{"compound": "Pd surface vacancy on Fe2P-structured Pd2Si(11-20) with Pd termination", "system": "bulk-terminated, minimum-surface-energy termination", "method": "RPBE + transition-state theory with r2SCAN vibrations", "remark": "the same calculation in r2SCAN missed its lab check on pure metals' adatoms; the vibrations may not be converged with the k-points; this ideal face wouldn't be stable in equilibrium; the crystal distorts easily, so it may depend on the cell; may be far off, as the crystal is nearly unstable", "log10 of the defect diffusion coefficient along [001] in cm²/s at 300 °C": -12.0}
{"compound": "amorphous In-Ga-Zn oxide (In:Ga:Zn = 1:1:2)", "system": "O atom (bonded to 1 In and 2 Zn; 3.98 Å from the defect) at interstitial H (charge -1; as a hydroxyl; nearest metals Ga at 2.5 Å, In at 2.7 Å, Ga at 2.8 Å, In at 3.0 Å and Zn at 3.1 Å)", "method": "LAK on r2SCAN geometries", "remark": "such values missed their lab check; a learned potential made the glass; the structure isn't a minimum in HSE06; metals trap two of the electrons, and in HSE06 such forms are almost never as stable as charge +1; includes a lasting rearrangement of the glass; the sign means little, as η is near 1", "¹⁷O C_Q [MHz]": 4.72}
{"compound": "dissociation of gaseous MoBr2(CO)2 into MoBr2(CO) and CO", "method": "PBE0-D3(BJ)//ωB97X-D3(BJ)", "remark": "not checked against measurements", "D_0 [eV]": 1.93}
{"compound": "substitutional Sb at a top-layer Si site of the Si-terminated NbSi2(10-12) surface", "method": "RPBE on rescaled rev-vdW-DF2 geometries", "remark": "the same calculation in rev-vdW-DF2 missed its lab check on pure metals", "formation energy of substitutional Sb at the Si site relative to SbH3(g) − 3/2 H2(g) and Si(s) [eV]": -1.57, "segregation energy E_seg with respect to the same type of site at a depth of 4.1 Å (negative if this site is favoured) [eV]": -2.01}
{"compound": "m-Hf0.5Zr0.5O2 (space group P21/c) with substitutional Gd at 6.25% of cation sites and F at 3.12% of anion sites", "system": "fully relaxed, single Hf15Zr15Gd2O62F2 SQS", "method": "r2SCAN+rVV10", "remark": "not checked against measurements", "K_VRH [GPa]": 174, "arithmetic mean of the Voigt and Reuss shear moduli [GPa]": 93}
{"compound": "zinc-blende Al0.75Sc0.25N doped with 18.8% Mg on the cation sublattice and compensated by 6.25% vacancies on the N sublattice", "system": "fully relaxed, single Al27Sc12Mg9N45 SQS", "method": "HSE06 on r2SCAN+rVV10 geometries", "remark": "not checked against measurements", "energy relative to the wurtzite-type (B4) structure [meV per formula unit]": 130.7}
{"compound": "InP (space group F-43m) doped with Te to 1.2×10²¹ cm⁻³ (6.25% substitution of P)", "system": "periodic impurity array (q = 0), undoped r2SCAN+rVV10 latt. params., w/o SOC", "method": "TASK on r2SCAN geometries", "remark": "the same calculation in HSE06 missed its lab check", "optical band gap widening of the undoped host with the same number of electrons in the rigid-band model [eV]": 0.973, "electron optical mass (pristine host, rigid-band model, same carrier concentration) [m_0]": 0.311, "unscreened free-carrier plasma energy from rigid filling of the undoped host's conduction bands to the same electron concentration [eV]": 2.33}
{"compound": "F⁻-induced Nb–N scission under aqueous conditions in the NbO(OH)2-NHNbO(OH)2 cluster model of an oxidized niobium nitride surface", "system": "extra explicit waters: 3, etchant: 1 M, path: new group binds to the metal first", "method": "PBE0-D3(BJ)/SMD//B3LYP-D4", "remark": "this method missed its lab check; the change with temperature is unreliable; the vibrations don't confirm a saddle; the metal has fewer neighbors than in many solids, so may react far more easily than its film; the metal may hold too few waters; ωB97M-V's barriers on metals are below measured ones; forms with a further bridge, which can be much lower, were left out", "log10 of the reaction rate per bond in 1/s from the Eyring equation at 80 °C with 1 M etchant": 6.4}